Simulation summary

| formula | case | theory | remark | V_rel [Å³] | biaxial strain coefficient of the formation energy, (001) plane, tensile strain positive [meV/%] | ∂E_form/∂ε for [100] uniaxial loading with free lateral relaxation, tensile strain positive [meV/%] |
|---|---|---|---|---|---|---|
| khatyrkite (Al2Cu) | W substitutional on Cu | RPBE | not checked against measurements | 9.5 | -89 | -29 |